First-principles data

r²SCAN+rVV10 run on Y3Te2S (P-3m1, trigonal) finished: mean Bader charge on yttrium atoms = 1.64 e, mean Bader charge on tellurium atoms = -1.54 e, mean Bader charge on sulfur atoms = -1.84 e
r²SCAN run on PdAuZnAl (P4mm, tetragonal) finished: volume-specific absorption cross-section σ_abs/V of a small sphere in H₂O (400–700 nm) = 27 μm²/μm³, volume-specific absorption cross-section σ_abs/V of a small sphere in H₂O (700–1350 nm) = 1.5 μm²/μm³